Simulation summary

1. intermetallic Be₃Mn (Pm-3m, no. 221), (111) face, 11.2 Å thick: PBEsol surface energy σ 2.78 J/m2
2. Ge₃C (P3m1, no. 156), (11-20) face, 7.2 Å thick: PET-OMat-S (machine-learned potential) surface energy σ 0.41 J/m2
3. intermetallic MnFeNi (P3m1, no. 156), (11-20) face, 4.9 Å thick: PBEsol (remark: doubtful) surface energy σ 3.23 J/m2
4. intermetallic Hf₂Ag (I4/mmm, no. 139), (001) face, 5.9 Å thick: SevenNet-l3i5 (machine-learned potential) surface energy σ 2.05 J/m2
5. lithium niobium sulfide (LiNbS₃) (R3c, no. 161), (11-20) face, 12.6 Å thick: PBE surface energy σ 0.26 J/m2
6. hafnium nitride (Hf₄N₃) (I4/mmm, no. 139), (100) face, 6.7 Å thick: MACE-MPA-0 (machine-learned potential) surface energy σ 1.65 J/m2
7. WNi4 (I4/m), (001) surface, 3.6 Å film: PBE surface energy σ 2.62 J/m2
8. rock-salt PbTe (Fm-3m), (001) surface, 19.7 Å film: LDA (remark: doubtful: it includes the strain energy of another functional's geometry) surface energy σ 0.27 J/m2